DFT results

α-cristobalite SiO2(101) surface with 4.9 single silanol groups/nm², reaction O-Sn(NMe2)3* + H2 → O-SnH(NMe2)2* + HNMe2 (co-reactant's ligand exchange; following O-H* + Sn(NMe2)4 → O-Sn(NMe2)3* + HNMe2; the grafted Sn is bonded to one O of the surface), simulation box cross-sectional area: 1.63 nm2 by HSE06-D3(BJ)//r2SCAN+rVV10 → theoretical band gap of the thin slab before the reaction step (surface states included) 4.55 eV, E_HOMO − E_vac of the slab before the reaction step -5.78 eV, slab LUMO energy relative to vacuum before the reaction step -1.24 eV, theoretical thin-slab band gap with surface states for the activated complex 4.73 eV, theoretical final-state band gap E_g of the thin slab (with surface states, without any gas-phase product) 5.38 eV, E_HOMO (slab, vs. vacuum, after reaction, any gas product removed) -6.37 eV